We ran r²SCAN+rVV10 on the reaction N-H* + Si2Cl6 → N-Si(SiCl3)Cl2* + HCl (first ligand exchange; SiCl3 = trichlorosilyl) on AlN(10-10) passivated with one NH2 group per top-layer Al and one H atom per top-layer N (0.93 nm² cell) and found that its length of the new silicon–nitrogen bond in the reaction product is 1.68 angstrom.
We ran r²SCAN+rVV10 on the reaction N-Si(SiCl3)(NH2)2* + NH3 → N-Si(NH2)3* + SiHCl3 (co-reactant's ligand exchange; following N-H* + Si2Cl6 → N-Si(SiCl3)Cl2* + HCl and then N-Si(SiCl3)Cl2* + NH3 → N-Si(SiCl3)Cl(NH2)* + HCl and then N-Si(SiCl3)Cl(NH2)* + NH3 → N-Si(SiCl3)(NH2)2* + HCl; the grafted Si is bonded to one NH of the surface; SiCl3 = trichlorosilyl) on (0001) surface of β-Si3N4 covered with NH2 (6.0 nm⁻²) and NH (6.0 nm⁻²) (1.50 nm² cell) and found that its length of the new silicon–nitrogen bond in the reaction product is 1.71 angstrom.